We ran HSE03 on phosphorus incorporated on the silicon sublattice (P_Si) (site 4 of 7) in Ge5Si7 (space group P3m1, no. 156) (sublattice concentration 1/21) (remark: doubtful: the step to a band edge, which was taken from another method's bands, may not hold here) and found that its theoretical E_gap (HOMO-LUMO) is 0.000 eV.
When the (010) surface plane of CGe3Si2Sn2 (space group Cm, no. 8) (thickness t = 5.8 Å) is calculated with DFT-PBEsol (remark: doubtful), the DOS within ~0.2 eV of EF is 0.286 states/eV per atom.
We ran DFT-r2SCAN on Lu3GaO6 (lutetium gallium oxide) (space group R-3, no. 148) and found that its formation energy per atom is -3.4 eV/atom.
We ran PET-MAD-S 1.6 (machine-learned potential) on Ga2AlSb3 (gallium aluminum antimonide) (space group Imm2, no. 44) and found that its atomic volume is 29 A^3/atom.
We ran DFT-PBEsol on dhcp cobalt and found that its magnetization M is 1.6 μB per atom. Measurements on Co (close-packed) find a saturation moment per atom of 1.7 μB.
We ran DFT-PBEsol on the (010) surface of orthorhombic CsPbBr3 (space group Pnma) (4.5 Å film) and found that its CBM depth below vacuum is 2.5 eV.
We ran DFT-PBEsol on a neutral titanium-on-tantalum antisite defect (Ti_Ta) in TiTaCo3Al3 intermetallic (space group P-4m2, no. 115) (calculated in a cell of 32 atoms) and found that its DOS within ~0.4 eV of EF is 1.025 states/eV per atom, its degree of spin polarisation around EF is -0.27 % and its maximum atom-resolved spin moment is 0.126 μ_B.
We ran DFT-PBEsol on a neutral rubidium-site vacancy (V_Rb) (12-fold site) in Rb3Cr2Cl9 (rubidium chromium chloride) (space group P6_3/mmc, no. 194) (calculated in a cell of 28 atoms) and found that its mean outward NN displacement Δr around the defect is 0.002 angstrom and its max. displacement of host atoms is 0.196 angstrom.
We ran r2SCAN+D3(BJ) on a two-dimensional (2D) nanosheet of bismuth telluroiodide (space group P3m1, no. 156) (1 monolayer) (remark: doubtful) and found that its VBM depth below vacuum is 5.8 eV.
We ran DFT-PBE on the (100) surface plane of orthorhombic SZO (space group Pnma, no. 62) (thickness t = 8.8 Å) and found that its specific surface energy is 1.1 J/m^2.
When Hf2ZrPtS8 (hafnium zirconium platinum sulfide) (space group P-1, no. 2) is calculated with DFT (LDA) (remark: doubtful: the gap is so narrow that the bands may be inverted), the me* is 0.53 m_0.
We ran PET-OMat-S (machine-learned potential) on BrC2Y3 (space group P-3m1, no. 164) and found that its formation energy per atom is -0.9 eV/atom.
We ran DFT-PBEsol on the (11-20) surface of PdTe2 (space group P-3m1) (6.1 Å film) and found that its specific surface energy is 0.7 J/m^2.
We ran r2SCAN+rVV10 on a neutral sulfur-site vacancy (V_S) (5-fold site) in PbSnS2 (lead tin sulfide) (space group Amm2, no. 38) (calculated in a cell of 24 atoms) and found that its mean outward NN displacement Δr around the defect is -0.115 angstrom and its max. displacement of host atoms is 0.469 angstrom.
We ran DFT-PBEsol on tungsten incorporated on the niobium sublattice (W_Nb) in NbPS4 (space group I-4, no. 82) (sublattice concentration 1/8) and found that its substitution energy E_sub is 1.7 eV.
When the (100) surface plane of molybdenum diarsenide (space group C2/m, no. 12) (thickness t = 3.9 Å) is calculated with DFT-PBEsol, the DOS within ~0.2 eV of EF is 0.679 states/eV per atom.